Simulation summary

At the r²SCAN level, MgMn₆Sn₆ in P6/mmm shows a ΔH_f of -0.04 eV atom⁻¹.
According to r2SCAN+U, FeVO₂(OH)₂ in Fdd2 has a ΔH_f of -1.73 eV atom⁻¹.
According to r²SCAN, Mn2RhGa in Pmmn has a ΔH_f of -0.39 eV atom⁻¹.
At the GGA-PBE level, CsCaPS₄ in P2₁ shows a ΔH_f of -1.18 eV atom⁻¹.
According to r²SCAN, Rb₃CdF₅ in P4/mmm has a ΔH_f of -2.77 eV atom⁻¹.
At the r²SCAN level, VOF in Pna2₁ shows a ΔH_f of -2.91 eV atom⁻¹.
At the r2SCAN+rVV10 level, Cr5As3 in Pnma shows a ΔH_f of -0.20 eV atom⁻¹.
According to r2SCAN+U, K₂MnV₂O₇ in P-42₁m has a ΔH_f of -2.39 eV atom⁻¹.
According to r2SCAN+U, Mn₂Mo₂O₉ in R-3 has a ΔH_f of -1.86 eV atom⁻¹.
At the r2SCAN+rVV10 level, Ca₃Fe₂O₅Br₂ in I4/mmm shows a ΔH_f of -2.42 eV atom⁻¹.
According to HSEsol, KLiCd₃S₄ in R3m has a ΔH_f of -0.98 eV atom⁻¹.
At the GGA-PBE level, Sr₂YTaO₆ in I4/m shows a ΔH_f of -3.16 eV atom⁻¹.
At the r2SCAN+rVV10 level, K₄BeSb₂ in R-3m shows a ΔH_f of -0.48 eV atom⁻¹.
According to r²SCAN, CoPdO₄ in P2/m has a ΔH_f of -0.74 eV atom⁻¹.
At the rev-vdW-DF2 level, CsMgI₃ in I4/mcm shows a ΔH_f of -1.27 eV atom⁻¹.
According to r²SCAN, LuScO₃ in R-3 has a ΔH_f of -3.81 eV atom⁻¹.